| formula | space group | case | functional | E_sol(S_C) [eV] | C-site substitutional solution enthalpy of S at solute saturation [eV] | change in supercell volume on replacing one carbon atom with sulfur [Å3] |
|---|---|---|---|---|---|---|
| ordered Zr₀.₅Ti₀.₅C | R3̄m, #166 | dilute S impurity | r²SCAN | -2.21 | 0.96 | 9.6 |
| Ta2V3C4 | C2/m | dilute S solute | r²SCAN | 0.20 | 2.31 | 9.4 |
| Ti₃NbC₂ | R3̄m, #166 | dilute S impurity | r²SCAN | -2.56 | 1.04 | 6.5 |
| hexagonal WC | P6̄m2, #187 | dilute S impurity | r²SCAN | 0.28 | 1.64 | 7.4 |
| ZrTa₅C₆ | C2/m, #12 | dilute S impurity | r²SCAN | 0.66 | 2.80 | 10.5 |